CO adsorbed on silanol-terminated α-cristobalite SiO2(101), 4.9 single (non-geminal) silanols per nm², coverage 0.61 per nm², intact by RPA+rSE@PBEsol//r2SCAN+rVV10 (remark: the same calculation in CCSD(T)-corrected RPA+rSE missed its lab check) => adsorption energy (negative if bound) -0.19 eV